{"formula": "Ta-Ru compound Ta3Ru2", "sg": "P4/mmm, #123", "xc": "r2SCAN meta-GGA", "mean atoms-in-molecules (AIM) basin volume for Ta [Å3]": 14.7, "mean atoms-in-molecules (AIM) basin volume for Ru [Å3]": 18.4}
{"formula": "zirconium aluminum carbide (Zr2AlC)", "sg": "R-3m, #166", "xc": "r2SCAN meta-GGA", "mean atoms-in-molecules (AIM) basin volume for Zr [Å3]": 14.4, "mean atoms-in-molecules (AIM) basin volume for Al [Å3]": 26.0, "mean atoms-in-molecules (AIM) basin volume for C [Å3]": 14.4}